Computed values

[r2SCAN+rVV10] intermetallic YAgBi2 (104) (space group P4/nmm): surface energy = 0.81 J/m2
[r²SCAN] scandium digermanate (001) (space group P21/c): surface energy = 0.82 J/m2
[r²SCAN] intermetallic Er5Sc2Pd2Sn2 (112) (space group Imm2): surface energy = 1.08 J/m2
[r²SCAN] NaHoGeO4 (space group Pnma), (010) surface (remark: may be polar): surface energy = 1.34 J/m2
[r²SCAN] rhodium monosilicide (10-2) (space group P21/c): surface energy = 1.46 J/m2
[r²SCAN] barium tin sulfide BaSnS3 (space group Pnma), (111)-oriented surface: surface energy = 0.44 J/m2
[r²SCAN] titanium vanadium carbide Ti2V2C3 (space group R-3m), (10-17)-oriented surface: surface energy = 2.09 J/m2
[r²SCAN] intermetallic CaMgCu4 (100) (space group F-43m): surface energy = 1.16 J/m2
[r²SCAN] thulium iron silicide TmFe3Si2 (space group Pmmn), (001)-oriented surface: surface energy = 1.90 J/m2
[r2SCAN+U] Sr16YCo7Nb8O48 (space group Fm-3m), (100) surface, no spin: surface energy = 1.22 J/m2
[r²SCAN] MnFeGa (space group Pnma), (113) surface: surface energy = 1.81 J/m2
[r²SCAN] Nb2Cr4Si5 (space group Ibam), (110) surface, no spin: surface energy = 2.37 J/m2
[r2SCAN+D4] ZrH2As2O6 (space group P-3m1), (01-11) surface (remark: perhaps lowered by a distortion): surface energy = 0.32 J/m2
[r²SCAN] titanium beryllium boride Ti2BeB3 (space group Pmm2), (111)-oriented surface: surface energy = 3.03 J/m2
[r2SCAN+rVV10] intermetallic Cs5Bi4 (201) (space group C2/m): surface energy = 0.26 J/m2
[r²SCAN] intermetallic La3PtSn3 (20-1) (space group C2/m): surface energy = 0.65 J/m2
[r²SCAN] intermetallic Nd2Au5Zn5 (100) (space group Pmmm): surface energy = 1.15 J/m2
[r2SCAN+D4] Ge4Se3S (space group P-1), (001) surface: surface energy = 0.22 J/m2
[r²SCAN] VSi15N32 (space group R-3), (3-2-12) surface: surface energy = 2.88 J/m2
[r²SCAN] Si2BSb (space group I-42d), (211) surface: surface energy = 1.18 J/m2
[r²SCAN] aurihydrargyrumite (Au6Hg5), (21-30)-oriented surface: surface energy = 0.64 J/m2
[r²SCAN] TmAgPb (space group P-62m), (11-22) surface: surface energy = 1.05 J/m2
[r²SCAN] WC-type vanadium(III) nitride (10-10): surface energy = 3.49 J/m2
[r2SCAN+rVV10] As2CrCuSe6 (001) (space group C2): surface energy = 0.16 J/m2
[r2SCAN+rVV10] zirconium tin fluoride ZrSn2F8 (space group C2/m), (201)-oriented surface: surface energy = 0.21 J/m2
[r²SCAN] intermetallic Mn4Co3 (40-41) (space group R-3): surface energy = 2.38 J/m2
[r2SCAN+U+rVV10] vanadium molybdenum oxide V3MoO6 (space group R3), (10-14)-oriented surface (remark: may be polar): surface energy = 2.03 J/m2
[r2SCAN+rVV10] Zr4O (space group R-3), (2-1-16) surface: surface energy = 2.06 J/m2
[r²SCAN] Cu2HgSiS4 (space group Pmn21), (230) surface (remark: perhaps lowered by a distortion): surface energy = 0.31 J/m2
[r²SCAN] intermetallic YPd2Cu2Ag (001) (space group Imm2): surface energy = 1.53 J/m2
[r²SCAN] sodium palladium silicide Na6PdSi2 (space group R-3m), (10-11)-oriented surface: surface energy = 0.38 J/m2
[r2SCAN+rVV10] hexagonal disodium carbonate (10-10) (remark: perhaps lowered by a distortion): surface energy = 0.55 J/m2